ML NbOBr2 (structure type: NbOI2) (at +4% strain along the metal-oxygen chain axis with the other axis held, relaxed from a polar start) was studied in DFT (PBEsol) (remark: the same calculation in r2SCAN+rVV10 missed its lab check), where its polar displacement of the metals along the metal-oxygen chain axis equals 0.227 Å.